{"formula": "monoclinic C14H12N2NiO2", "sg": "#14", "xc": "r2SCAN+rVV10", "nearest neighbours (N–H) [Å]": 1.02, "nearest neighbours (H–C) [Å]": 1.08, "nearest neighbours (C–O) [Å]": 1.30, "nearest neighbours (C–C) [Å]": 1.38, "nearest neighbours (N–Ni) [Å]": 1.82}
{"formula": "tetragonal ordered Zr0.2Ti0.8Fe", "sg": "#123", "xc": "r²SCAN", "nearest neighbours (Ti–Fe) [Å]": 2.59, "nearest neighbours (Zr–Fe) [Å]": 2.77}
{"formula": "AuSb3S", "sg": "P21/m", "xc": "r2SCAN+rVV10", "nearest neighbours (Sb–S) [Å]": 2.58, "nearest neighbours (Au–Sb) [Å]": 2.72}
{"formula": "tetragonal SrMoNiP2", "sg": "#119", "xc": "r²SCAN", "nearest neighbours (Mo–P) [Å]": 2.33, "nearest neighbours (Ni–P) [Å]": 2.33, "nearest neighbours (Sr–P) [Å]": 3.28}
{"formula": "monoclinic Li2Fe(AsO4)(CO3)", "sg": "#11", "xc": "r2SCAN+U", "nearest neighbours (C–O) [Å]": 1.26, "nearest neighbours (As–O) [Å]": 1.67, "nearest neighbours (Fe–O) [Å]": 1.95, "nearest neighbours (Li–O) [Å]": 2.01}
{"formula": "monoclinic strontium carbonate", "sg": "#12", "xc": "r²SCAN", "nearest neighbours (C–O) [Å]": 1.27, "nearest neighbours (Sr–O) [Å]": 2.43}
{"formula": "triclinic NbVAu", "sg": "#2", "xc": "r²SCAN", "nearest neighbours (V–V) [Å]": 2.61, "nearest neighbours (Nb–V) [Å]": 2.72, "nearest neighbours (Au–Au) [Å]": 2.73}
{"formula": "orthorhombic Pd8GaSb2", "sg": "#71", "xc": "r²SCAN", "nearest neighbours (Pd–Ga) [Å]": 2.58, "nearest neighbours (Pd–Sb) [Å]": 2.63}
{"formula": "triclinic C16H14N4NiO6S4", "sg": "#2", "xc": "r2SCAN+rVV10", "nearest neighbours (N–H) [Å]": 1.01, "nearest neighbours (C–H) [Å]": 1.08, "nearest neighbours (C–O) [Å]": 1.23, "nearest neighbours (C–C) [Å]": 1.38, "nearest neighbours (C–S) [Å]": 1.72, "nearest neighbours (Ni–S) [Å]": 2.15}
{"formula": "triclinic K3TcO2(CN)4", "sg": "#2", "xc": "r²SCAN", "nearest neighbours (C–N) [Å]": 1.16, "nearest neighbours (Tc–O) [Å]": 1.77, "nearest neighbours (K–N) [Å]": 2.80, "nearest neighbours (K–O) [Å]": 2.80}
{"formula": "cubic cesium bismuthide", "sg": "#225", "xc": "r2SCAN+rVV10", "nearest neighbours (Cs–Bi) [Å]": 3.99, "nearest neighbours (Cs–Cs) [Å]": 3.99}
{"formula": "SrMgAu2Sn", "sg": "I-4m2", "xc": "r²SCAN", "nearest neighbours (Au–Au) [Å]": 2.75, "nearest neighbours (Au–Sn) [Å]": 2.78, "nearest neighbours (Mg–Au) [Å]": 2.78, "nearest neighbours (Sr–Au) [Å]": 3.45}